Simulation summary

Crystal; Space group; Theory; Result
ordered Hf₁.₅Zr₀.₅N; P-3m1; r2SCAN; "magnitude of e²qQ/h at the Zr site 2.65 MHz; maximum zirconium nuclear quadrupole resonance (NQR) frequency 0.796 MHz"
CaPt₂Al₄; Pnma; r2SCAN; "minimum platinum–aluminum bond distance d_min 2.53 Å; minimum calcium–aluminum bond distance d_min 3.01 Å"